DFT (r2SCAN) gives barium gallium tin oxide (Ba<sub>3</sub>Ga<sub>2</sub>SnO<sub>8</sub>) [P-3m1] an average QTAIM charge of Ba of 1.59 e, an average QTAIM charge of Ga of 1.88 e, an average QTAIM charge of Sn of 2.59 e and an average QTAIM charge of O of -1.39 e.
DFT (r2SCAN) predicts that the Ca-Pt-Bi compound Ca<sub>2</sub>Pt<sub>2</sub>Bi [C2/c] has an average QTAIM charge of Ca of 1.40 e, an average QTAIM charge of Pt of -1.25 e and an average QTAIM charge of Bi of -0.31 e.
DFT (r2SCAN) predicts that CsPt4O8 [R-3m] has an average QTAIM charge of Cs of 0.93 e, an average QTAIM charge of Pt of 1.49 e and an average QTAIM charge of O of -0.86 e.
r2SCAN+rVV10 gives TaMo<sub>3</sub>Se<sub>2</sub>S<sub>6</sub> [Pmm2] an average QTAIM charge of Ta of 1.88 e, an average QTAIM charge of Mo of 1.22 e, an average QTAIM charge of Se of -0.47 e and an average QTAIM charge of S of -0.77 e.